First-principles data

r²SCAN run on InAl (#11) finished: nearest-neighbour spacing d(Al–Al) = 2.81 Å, nearest-neighbour spacing d(In–In) = 3.03 Å
r²SCAN+rVV10 run on CsPrSiTe4 (P21/m) finished: shortest Si–Te distance = 2.49 Å, shortest Pr–Te distance = 3.20 Å, shortest Cs–Te distance = 3.72 Å